Relaxed structures from a DFT study of N on Si's site at the C core of the Lomer edge dislocation in SiC (F-43m)

They can include metastable forms and reference structures, such as a clean host or a free molecule. Learned potentials proposed many of the starting structures, and made any amorphous part.

The defect in the dipole's cell (C280NSi279, net moment 1 μB), relaxed in r2SCAN:
560
Lattice="15.3561 -15.482 -1.5404 15.3562 15.482 1.5401 0 0 12.3218" pbc="T T T"
Si 15.263 -13.822 -0.003
C 13.837 -12.659 -0.007
C 16.935 -12.729 -0.002
Si 15.737 -9.402 -0.003
Si 18.82 -9.445 0
Si 12.725 -9.326 -0.011
Si 9.729 -9.207 -0.009
C 20.427 -8.355 0.002
C 14.266 -8.269 -0.005
C 17.306 -8.308 -0.001
C 8.191 -8.192 -0.005
C 11.267 -8.206 -0.007
Si 6.65 -5.158 -0.003
Si 9.726 -5.157 -0.005
Si 12.734 -5.069 -0.005
Si 15.731 -4.989 -0.002
Si 18.821 -4.948 0.002
Si 21.967 -4.879 0.007
Si 25.119 -4.878 0.008
C 8.187 -4.173 -0.004
C 5.178 -4.056 -0.002
C 11.197 -4.055 -0.004
C 14.165 -3.905 -0.003
C 17.216 -3.86 0.001
C 20.342 -3.79 0.005
C 26.743 -3.785 0.01
C 23.544 -3.689 0.01
Si 7.036 -1.036 -0.003
Si 9.338 -1.035 -0.003
Si 4.172 -0.676 -0.001
Si 12.204 -0.675 -0.002
Si 1.119 -0.581 0
Si 15.262 -0.581 0
Si 18.38 -0.514 0.003
Si 28.732 -0.516 0
Si 21.613 -0.351 0.021
Si 25.564 -0.299 0.057
N 24.85 2.301 1.275
C 26.196 2.976 1.434
C 15.043 -14.908 1.538
Si 14.044 -11.578 1.532
Si 17.105 -11.636 1.538
C 18.747 -10.564 1.539
C 15.642 -10.498 1.535
C 12.637 -10.409 1.509
Si 8.189 -7.181 1.534
Si 11.27 -7.185 1.533
Si 14.281 -7.199 1.533
Si 17.32 -7.195 1.539
Si 20.432 -7.205 1.543
Si 23.543 -7.209 1.545
C 6.643 -6.174 1.536
C 9.734 -6.173 1.534
C 12.775 -6.116 1.535
C 15.783 -6.084 1.537
C 18.864 -6.076 1.542
C 21.987 -6.037 1.545
Si 8.187 -3.17 1.536
Si 5.249 -3.013 1.538
Si 11.124 -3.012 1.536
Si 14.043 -2.819 1.537
Si 17.1 -2.758 1.54
Si 20.261 -2.665 1.544
Si 26.825 -2.659 1.549
C 6.77 -2.045 1.537
C 9.603 -2.044 1.537
C 3.925 -1.757 1.539
C 12.447 -1.756 1.538
C 15.468 -1.669 1.54
C 18.565 -1.611 1.543
C 28.522 -1.611 1.541
Si 6.223 1.436 1.54
Si 10.146 1.436 1.54
Si 3.024 1.597 1.539
Si 13.338 1.598 1.54
Si 16.44 1.661 1.541
Si 27.546 1.739 1.531
Si 19.485 1.753 1.543
C 8.185 2.411 1.541
C 4.765 2.655 1.54
C 11.602 2.655 1.541
C 14.778 2.755 1.541
C 17.849 2.824 1.541
C 20.78 3.027 1.547
C 23.724 3.213 1.495
Si 6.619 5.944 1.543
Si 9.753 5.944 1.543
Si 12.907 6.038 1.543
Si 15.991 6.082 1.542
Si 19.005 6.156 1.542
Si 22.016 6.267 1.538
C 8.186 7.109 1.545
C 11.301 7.127 1.544
C 14.422 7.175 1.543
C 17.464 7.213 1.541
C 20.472 7.267 1.54
Si 18.998 10.41 1.54
Si 12.908 10.536 1.546
Si 15.999 10.492 1.542
C 14.515 11.622 1.543
C 17.566 11.575 1.54
Si 23.546 -2.533 1.552
C 21.781 -1.477 1.554
C 25.309 -1.466 1.551
Si 22.35 2.052 1.575
Si 26.425 4.047 3.038
Si 15.299 -13.824 3.079
C 13.898 -12.66 3.076
C 16.957 -12.728 3.079
Si 15.736 -9.403 3.074
Si 18.82 -9.445 3.08
Si 12.718 -9.337 3.058
Si 9.728 -9.214 3.07
C 20.427 -8.355 3.082
C 14.261 -8.277 3.067
C 17.305 -8.308 3.078
C 8.19 -8.199 3.07
C 11.265 -8.21 3.069
Si 6.649 -5.159 3.076
Si 9.725 -5.158 3.074
Si 12.734 -5.069 3.074
Si 15.73 -4.989 3.077
Si 18.82 -4.949 3.082
Si 21.967 -4.879 3.086
Si 25.121 -4.88 3.088
C 8.187 -4.173 3.076
C 5.178 -4.057 3.077
C 11.196 -4.055 3.076
C 14.164 -3.904 3.077
C 17.215 -3.86 3.08
C 20.341 -3.79 3.085
C 26.746 -3.789 3.087
C 23.546 -3.693 3.09
Si 7.034 -1.036 3.078
Si 9.336 -1.035 3.078
Si 4.168 -0.675 3.079
Si 12.2 -0.675 3.079
Si 1.11 -0.581 3.079
Si 15.252 -0.582 3.08
Si 18.353 -0.515 3.083
Si 28.705 -0.515 3.08
Si 21.522 -0.37 3.098
Si 25.498 -0.36 3.089
C 5.889 0.378 3.079
C 10.48 0.378 3.08
C 2.785 0.514 3.079
C 13.58 0.516 3.08
C 16.668 0.575 3.082
C 19.761 0.669 3.085
C 27.278 0.662 3.079
C 22.72 1.04 3.14
Si 8.185 3.577 3.081
Si 4.897 3.76 3.08
Si 11.471 3.761 3.082
Si 14.616 3.849 3.081
Si 17.672 3.912 3.081
Si 20.631 4.082 3.08
Si 23.591 4.225 3.066
C 6.591 4.781 3.082
C 9.779 4.782 3.083
C 12.977 4.92 3.082
C 16.078 4.989 3.081
C 19.074 5.096 3.078
C 22.054 5.223 3.051
C 25.072 5.264 3.069
Si 11.296 8.277 3.085
Si 14.408 8.288 3.083
Si 17.449 8.283 3.08
Si 20.465 8.292 3.077
C 9.742 9.446 3.087
C 12.864 9.407 3.084
C 15.946 9.397 3.081
C 18.958 9.361 3.079
Si 14.63 12.724 3.083
Si 17.687 12.661 3.08
C 16.261 13.812 3.08
C 24.217 0.912 3.314
C 15.061 -14.908 4.62
Si 14.065 -11.569 4.613
Si 17.116 -11.634 4.619
C 18.754 -10.562 4.62
C 15.657 -10.493 4.616
C 12.668 -10.381 4.605
Si 8.187 -7.184 4.61
Si 11.271 -7.186 4.609
Si 14.281 -7.2 4.609
Si 17.321 -7.195 4.618
Si 20.433 -7.205 4.623
Si 23.543 -7.209 4.625
C 6.642 -6.177 4.614
C 9.733 -6.175 4.612
C 12.776 -6.117 4.612
C 15.783 -6.085 4.614
C 18.865 -6.076 4.622
C 21.987 -6.037 4.626
Si 8.186 -3.171 4.616
Si 5.248 -3.014 4.617
Si 11.123 -3.013 4.616
Si 14.041 -2.82 4.618
Si 17.096 -2.759 4.621
Si 20.256 -2.67 4.629
Si 26.828 -2.67 4.633
Si 23.548 -2.538 4.634
C 6.769 -2.046 4.617
C 9.602 -2.045 4.617
C 3.926 -1.758 4.619
C 12.445 -1.756 4.618
C 15.465 -1.67 4.62
C 18.559 -1.612 4.623
C 28.521 -1.613 4.622
C 21.768 -1.485 4.634
C 25.317 -1.494 4.641
Si 6.228 1.436 4.62
Si 10.142 1.436 4.62
Si 3.038 1.597 4.62
Si 13.33 1.598 4.621
Si 16.419 1.661 4.622
Si 27.628 1.746 4.614
Si 19.438 1.755 4.626
Si 22.244 2.084 4.649
C 8.185 2.41 4.621
C 4.772 2.655 4.62
C 11.597 2.656 4.622
C 14.766 2.757 4.622
C 17.817 2.828 4.623
C 20.696 3.048 4.632
C 26.361 3.028 4.604
C 23.54 3.312 4.633
Si 6.619 5.944 4.623
Si 9.753 5.944 4.623
Si 12.906 6.038 4.623
Si 15.99 6.082 4.621
Si 19.003 6.155 4.618
Si 22.021 6.251 4.602
C 8.186 7.109 4.625
C 11.3 7.128 4.624
C 14.421 7.176 4.622
C 17.463 7.212 4.619
C 20.477 7.258 4.608
Si 18.998 10.41 4.618
Si 12.909 10.534 4.625
Si 15.999 10.492 4.621
C 14.515 11.621 4.622
C 17.566 11.575 4.619
Si 24.808 2.057 4.659
Si 12.736 -9.318 6.144
Si 9.73 -9.202 6.148
C 11.271 -8.203 6.15
Si 26.469 4.092 6.142
Si 15.31 -13.821 6.158
C 13.912 -12.653 6.156
C 16.964 -12.726 6.159
Si 15.744 -9.398 6.156
Si 18.825 -9.443 6.161
C 20.43 -8.354 6.163
C 14.275 -8.264 6.151
C 17.311 -8.305 6.159
C 8.187 -8.192 6.152
Si 6.648 -5.161 6.155
Si 9.725 -5.16 6.153
Si 12.734 -5.07 6.154
Si 15.73 -4.99 6.157
Si 18.819 -4.95 6.164
Si 21.966 -4.881 6.168
Si 25.121 -4.881 6.17
C 8.186 -4.175 6.155
C 5.178 -4.058 6.157
C 11.196 -4.057 6.155
C 14.164 -3.905 6.157
C 17.214 -3.862 6.16
C 20.338 -3.793 6.168
C 26.749 -3.796 6.173
C 23.543 -3.696 6.173
Si 7.036 -1.037 6.158
Si 9.336 -1.036 6.158
Si 4.173 -0.677 6.16
Si 12.199 -0.676 6.159
Si 1.121 -0.584 6.16
Si 15.251 -0.583 6.161
Si 18.355 -0.517 6.164
Si 28.727 -0.518 6.162
Si 21.55 -0.368 6.173
Si 25.531 -0.372 6.178
C 5.893 0.378 6.16
C 10.479 0.378 6.16
C 2.794 0.514 6.16
C 13.578 0.515 6.161
C 16.666 0.575 6.162
C 19.762 0.671 6.166
C 27.32 0.668 6.162
C 22.727 1.063 6.188
C 24.357 1.058 6.217
Si 8.186 3.577 6.162
Si 4.903 3.761 6.161
Si 11.469 3.761 6.162
Si 14.61 3.85 6.162
Si 17.659 3.917 6.163
Si 20.608 4.1 6.167
Si 23.544 4.285 6.162
C 6.593 4.782 6.163
C 9.779 4.782 6.163
C 12.973 4.921 6.163
C 16.069 4.992 6.163
C 19.055 5.108 6.164
C 22.015 5.267 6.157
C 25.072 5.269 6.152
Si 11.297 8.277 6.166
Si 14.408 8.288 6.163
Si 17.448 8.283 6.16
Si 20.465 8.287 6.151
C 9.743 9.445 6.168
C 12.865 9.406 6.165
C 15.946 9.397 6.161
C 18.959 9.358 6.155
Si 14.63 12.724 6.161
Si 17.687 12.661 6.159
C 16.262 13.812 6.159
C 15.064 -14.907 7.699
Si 14.072 -11.563 7.694
Si 17.12 -11.632 7.699
C 18.757 -10.561 7.701
C 15.662 -10.489 7.697
C 12.682 -10.366 7.686
Si 8.187 -7.179 7.693
Si 11.273 -7.182 7.691
Si 14.286 -7.195 7.693
Si 17.323 -7.194 7.701
Si 20.434 -7.205 7.705
Si 23.543 -7.208 7.708
C 6.64 -6.174 7.696
C 9.734 -6.173 7.694
C 12.778 -6.115 7.694
C 15.787 -6.082 7.698
C 18.866 -6.076 7.705
C 21.988 -6.036 7.709
Si 8.187 -3.172 7.697
Si 5.25 -3.016 7.698
Si 11.124 -3.014 7.696
Si 14.041 -2.821 7.698
Si 17.097 -2.76 7.702
Si 20.257 -2.667 7.708
Si 26.828 -2.667 7.713
Si 23.545 -2.539 7.714
C 6.77 -2.047 7.698
C 9.603 -2.047 7.697
C 3.928 -1.759 7.699
C 12.446 -1.757 7.699
C 15.465 -1.67 7.701
C 18.56 -1.613 7.704
C 28.526 -1.613 7.704
C 21.772 -1.481 7.714
C 25.315 -1.482 7.722
Si 6.231 1.436 7.7
Si 10.142 1.436 7.701
Si 3.044 1.597 7.7
Si 13.33 1.598 7.701
Si 16.42 1.661 7.702
Si 19.441 1.757 7.705
Si 27.645 1.757 7.696
Si 22.256 2.087 7.716
Si 24.832 2.088 7.725
C 8.187 2.409 7.702
C 4.776 2.655 7.701
C 11.597 2.656 7.702
C 14.765 2.757 7.702
C 17.818 2.829 7.703
C 20.702 3.048 7.708
C 26.385 3.049 7.689
C 23.544 3.325 7.706
Si 6.621 5.945 7.704
Si 9.753 5.945 7.705
Si 12.905 6.039 7.704
Si 15.986 6.084 7.703
Si 18.996 6.162 7.703
Si 22.003 6.277 7.694
C 8.187 7.11 7.706
C 11.3 7.129 7.706
C 14.419 7.177 7.705
C 17.457 7.217 7.703
C 20.462 7.275 7.697
Si 18.999 10.407 7.697
Si 12.91 10.532 7.708
Si 16 10.491 7.702
C 14.516 11.621 7.702
C 17.568 11.573 7.699
Si 15.31 -13.821 9.238
C 13.914 -12.652 9.235
C 16.963 -12.726 9.239
Si 15.742 -9.399 9.239
Si 18.824 -9.444 9.242
Si 12.736 -9.314 9.228
Si 9.729 -9.196 9.225
C 20.429 -8.355 9.244
C 14.275 -8.262 9.235
C 17.31 -8.306 9.241
C 8.187 -8.189 9.234
C 11.271 -8.2 9.232
Si 6.649 -5.159 9.238
Si 9.726 -5.159 9.235
Si 12.735 -5.07 9.236
Si 15.731 -4.989 9.24
Si 18.822 -4.948 9.246
C 8.187 -4.174 9.237
C 5.178 -4.057 9.239
C 11.197 -4.056 9.237
C 14.165 -3.905 9.239
C 17.216 -3.86 9.243
Si 7.037 -1.037 9.238
Si 9.337 -1.037 9.238
Si 4.175 -0.677 9.24
Si 12.2 -0.676 9.239
Si 1.123 -0.584 9.24
Si 15.254 -0.583 9.241
Si 18.359 -0.516 9.244
Si 28.73 -0.516 9.241
C 5.895 0.378 9.24
C 10.48 0.378 9.24
C 2.796 0.514 9.24
C 13.58 0.515 9.241
C 16.669 0.575 9.242
C 19.767 0.671 9.244
C 27.324 0.674 9.24
Si 8.187 3.577 9.243
Si 4.904 3.761 9.242
Si 11.47 3.761 9.243
Si 14.612 3.849 9.243
Si 17.663 3.916 9.244
Si 20.615 4.1 9.246
Si 26.485 4.113 9.215
Si 23.546 4.302 9.231
C 6.595 4.782 9.243
C 9.78 4.782 9.244
C 12.974 4.921 9.244
C 16.072 4.991 9.243
C 19.059 5.106 9.244
C 22.014 5.276 9.237
C 25.078 5.279 9.227
Si 11.296 8.278 9.248
Si 14.407 8.289 9.246
Si 17.446 8.284 9.243
Si 20.461 8.294 9.24
C 12.863 9.408 9.25
C 15.945 9.398 9.244
C 18.956 9.362 9.241
Si 14.633 12.722 9.243
Si 17.69 12.659 9.24
C 16.265 13.81 9.241
Si 21.968 -4.878 9.25
Si 25.12 -4.877 9.252
C 20.342 -3.788 9.25
C 26.741 -3.781 9.259
C 23.546 -3.688 9.256
Si 21.555 -0.362 9.252
Si 25.535 -0.356 9.259
C 22.729 1.071 9.259
C 24.359 1.073 9.269
C 9.743 9.446 9.251
C 26.402 3.066 10.746
C 15.056 -14.907 10.779
Si 14.054 -11.568 10.776
Si 17.11 -11.635 10.78
C 18.751 -10.564 10.782
C 15.651 -10.494 10.779
C 12.67 -10.371 10.768
Si 8.189 -7.179 10.777
Si 11.271 -7.183 10.775
Si 14.283 -7.197 10.777
Si 17.322 -7.194 10.782
Si 20.433 -7.205 10.785
Si 23.543 -7.209 10.787
C 6.642 -6.174 10.779
C 9.734 -6.172 10.776
C 12.777 -6.116 10.777
C 15.785 -6.083 10.78
C 18.865 -6.076 10.784
C 21.988 -6.036 10.788
Si 8.187 -3.171 10.778
Si 5.25 -3.014 10.78
Si 11.125 -3.013 10.778
Si 14.043 -2.82 10.78
Si 17.101 -2.757 10.783
Si 20.263 -2.66 10.791
Si 26.822 -2.646 10.802
Si 23.545 -2.524 10.798
C 6.771 -2.046 10.779
C 9.604 -2.046 10.778
C 3.927 -1.757 10.781
C 12.448 -1.757 10.779
C 15.469 -1.669 10.781
C 18.567 -1.611 10.785
C 28.526 -1.61 10.784
C 21.784 -1.47 10.797
C 25.3 -1.43 10.822
Si 6.231 1.436 10.781
Si 10.145 1.436 10.781
Si 3.043 1.598 10.78
Si 13.334 1.598 10.782
Si 16.428 1.66 10.783
Si 19.456 1.755 10.785
Si 27.649 1.761 10.773
Si 22.279 2.094 10.799
Si 24.851 2.127 10.766
C 8.187 2.409 10.782
C 4.775 2.655 10.781
C 11.6 2.655 10.782
C 14.771 2.756 10.783
C 17.828 2.826 10.783
C 20.717 3.045 10.788
C 23.551 3.344 10.768
Si 6.62 5.944 10.785
Si 9.754 5.944 10.785
Si 12.907 6.038 10.785
Si 15.989 6.083 10.784
Si 19.002 6.157 10.786
Si 22.009 6.273 10.78
C 8.187 7.109 10.787
C 11.301 7.128 10.787
C 14.421 7.176 10.786
C 17.461 7.214 10.785
C 20.467 7.271 10.784
Si 18.998 10.409 10.781
Si 12.907 10.538 10.791
Si 15.999 10.492 10.784
C 14.515 11.621 10.785
C 17.567 11.575 10.782
C 5.892 0.378 12.321
C 10.482 0.378 12.321
C 2.79 0.515 12.321
C 13.585 0.515 12.321
C 16.683 0.575 12.323
C 19.801 0.671 12.324
C 27.325 0.666 12.313
C 22.832 1.094 12.349
Si 8.186 3.576 12.323
Si 4.9 3.76 12.322
Si 11.472 3.761 12.323
Si 14.618 3.848 12.323
Si 17.673 3.913 12.324
Si 20.631 4.087 12.331
Si 26.47 4.111 12.281
Si 23.561 4.288 12.312
C 6.592 4.781 12.324
C 9.78 4.782 12.324
C 12.977 4.919 12.324
C 16.078 4.988 12.324
C 19.072 5.098 12.327
C 22.029 5.26 12.327
C 25.075 5.283 12.303
Si 11.296 8.278 12.327
Si 14.408 8.288 12.325
Si 17.448 8.284 12.324
Si 20.464 8.293 12.323
C 9.742 9.446 12.33
C 12.864 9.407 12.328
C 15.946 9.398 12.324
C 18.957 9.362 12.322
Si 14.632 12.723 12.323
Si 17.688 12.661 12.322
C 16.264 13.812 12.322
C 24.449 1.232 12.4
